Compound, Case, Theory, Remark, Result
elementary step SiH4* → SiH3* + H* on Cl-covered Rh(111) with 4.0 preadsorbed Cl atoms per nm², 1.01 nm² cell, harmonic transition-state theory on r2SCAN+rVV10//rev-vdW-DF2, the same calculation in rev-vdW-DF2 missed its lab check on clean surfaces' barriers; any barrier to entering the layer is left out; no saddle was found on the path; the slab's lower magnetic state isn't used; further bonds break past the saddle, "log10 of the probability of reaction per impinging gas molecule at 300 °C, provided the layer does not block it 0.0"
reaction Mo(CH2CHCH2)Cp(CO)2* → Mo(CH2CHCH2)(CO)2* + (Cp)* on Mo(110) precovered with 1.7 (Cp) per nm², 1.75 nm² cell, harmonic transition-state theory on r2SCAN+rVV10//rev-vdW-DF2, "the same calculation in rev-vdW-DF2 missed its lab check on clean surfaces' barriers; a lower path may have been missed; only an estimate, as no saddle converged; may be too fast, as any rise to the separated fragments isn't counted; DFT didn't follow the whole path", "log10 of the probability of reaction per impinging gas molecule at 300 °C, provided the layer does not block it 0.0"
*AlHCl2 → *AlHCl + *Cl over Ir(111), -, harmonic transition-state theory on rev-vdW-DF2, this method missed its lab check on barriers, log10 of the reactive sticking probability at 300 °C 0.0
the reaction Ru(EtCp)2* → Ru(EtCp)* + (EtCp)* on Ru(10-15) precovered with 1.2 (EtCp) per nm², 1.69 nm² cell, harmonic transition-state theory on optB88-vdW//rev-vdW-DF2, "the same calculation in rev-vdW-DF2 missed its lab check on clean surfaces' barriers; may be too fast, as any rise to the separated fragments isn't counted", "log10 of the probability of reaction per impinging gas molecule at 300 °C, provided the layer does not block it 0.0"
reaction CuCl* → Cu* + Cl* on Al-terminated θ-CuAl2(001) precovered with 6.8 CH3 per nm², 1.46 nm² cell, harmonic transition-state theory on rev-vdW-DF2, "this method missed its lab check on clean surfaces' barriers; the saddle has no imaginary mode on a rigid slab; the surface itself rearranges; the layer rearranges into a higher form than its reference, and a lower one may exist", "log10 of the probability of reaction per impinging gas molecule at 300 °C, provided the layer does not block it 0.0"
the reaction SiH3N(CH3)2* → SiH2N(CH3)2* + H* on Si-terminated tetragonal MoSi2(112) precovered with 12.1 O per nm², 1.24 nm² cell, harmonic transition-state theory on rev-vdW-DF2, "this method missed its lab check on clean surfaces' barriers; the layer has a lower arrangement that the search missed; the surface itself rearranges; may include a further rebuilding of the surface; any barrier to entering the layer is left out; may be too fast, as any rise to the separated fragments isn't counted", "log10 of the probability of reaction per impinging gas molecule at 300 °C, provided the layer does not block it -5.1"